Calculated properties

compound, case, method, remark, result
"aminated monoclinic HfO2(001), with 3.8 bridging NH2 and 3.8 bridging OH per nm²", "surface Hf atom (bonded to 5 O and N, and to O of the adsorbate; 1.2 Å below the adsorbate-free surface's top heavy atom) beside the adsorbed product of the step N-H* + MoO2Cl2 → N-MoO2Cl* + HCl, coverage 0.95 per nm²", PBEsol ΔSCF on r²SCAN+rVV10 geometries, "its lab check passed, but had no case like this; the surface is metastable, as it has a lower form; the product may have lower forms; less sure for a transition metal in a compound", XPS chemical shift of Hf 4f7/2 from the substrate component -0.07 eV
hydroxylated hexagonal La2O3(0001) (10.0 OH/nm²), "Hf atom (in C9H24HfN3; bonded to 3 N, and to 2 O of the surface) of the adsorbed product of the step O-H* + Hf(NEtMe)4 → O-Hf(NEtMe)3* + HNEtMe, θ = 0.83 nm⁻²", r²SCAN ΔSCF on r²SCAN+rVV10 geometries, "not checked against measurements; one of several forms of this termination; the surface is metastable, as it has a lower form; the product may have lower forms; a little less sure, as it converged slowly; less sure for a transition metal in a compound", "hafnium 4f7/2 photoemission binding-energy shift ΔEb, referenced to Hf bound to 4 N in tetrakis(ethylmethylamino)hafnium gas -1.33 eV; final-state effect on the Hf 4f7/2 core-level binding-energy shift relative to Hf bonded to 4 N in gas-phase tetrakis(ethylmethylamido)hafnium (TEMAH) -0.71 eV"